Within r2SCAN meta-GGA, PtPO<sub>5</sub>H [P-1] is found to have an electron DOS mass m<sub>de</sub> of 2.7 m_0, a conduction band effective density of states N<sub>c</sub> at 300 K of 1.1e+20 cm⁻³, an energy separation to the next conduction band of 0.25 eV, an effective hole mass of 2.6 m_0, an effective hole mass for density of states calculations of 8.8 m_0 and an effective density of states for holes at T = 300 K of 6.5e+20 cm⁻³. Within r2SCAN meta-GGA, LaLiP<sub>4</sub>O<sub>12</sub> [C2/c] is found to have an avg. Bader charge (Li) of 0.91 e, an avg. Bader charge (La) of 2.38 e, an avg. Bader charge (P) of 3.88 e and an avg. Bader charge (O) of -1.57 e.